Crystal, Case, Method, Remark, Activation energy from the adsorbed state [eV], ΔE_TS (vs. separated reactants) [eV], Reverse activation energy relative to the adsorbed products [eV], "Overall E_a (max. rise from any state to a later state, incl. desorption) [eV]"
H/Si(100)-(2×1) with one H at each end of every dimer, "reaction Si-H* + InCl3 → Si-InCl2* + HCl (ligand exchange on a hydrogen-ended surface), computational cell spanning 1.18 nm^2", RPBE//r²SCAN+rVV10, not checked against measurements; a higher saddle may lie on the way; other bonds change too, 1.12, 1.36, 0.94, 1.36